With hybrid DFT (HSE06), we obtain for the S-Ca pair (S$_{O}$–Ca$_{Hf}$) in monoclinic HfO$_{2}$ (charge -1, spin 1/2, on the O site with 3 Hf at a mean 2.08 Å, about C1 symmetry, nucleus: Hf with 7 O at 2.05 to 2.25 Å and 1 S at 2.75 Å, 2.75 Å from the atom with the most spin) (remark: this charge is never the stable one; the isotropic part lacks core polarization) a ¹⁷⁷Hf Fermi contact hyperfine interaction of -11.1 MHz and a dipolar ¹⁷⁷Hf hyperfine coupling constant T (A∥ = a$_{iso}$ + 2T) of 0.32 MHz.